## AgAuPb8 (space group C222)
SevenNet-l3i5 (machine-learned potential) results
remark: doubtful: the cell and its end members may not have kept one structure
excess enthalpy over a mechanical mixture of Ccce AuPb<sub>4</sub> and Ccce AgPb<sub>4</sub>: -2.040 meV per atom